arsenic trisulfide, nanosheet, uniaxial strain of -2% in the sheet plane, transverse to the shortest primitive vector
functional: PBEsol
lowest optical-branch frequency at the BZ center (negative for an imaginary mode): 32.62 cm-1

tungsten mononitride [C2/m]
functional: PBEsol
shortest W–X distance (X any atom): 2.069 Å

ZrTiO4 [Cmmm], +0.5% biaxial strain in the (001) plane
functional: PBEsol
remark: doubtful
electron effective mass: 0.88 m_0

Cu2TaNbS6 [Pmc21]
functional: PET-OMAD-S (machine-learned potential)
incompressibility: 49 GPa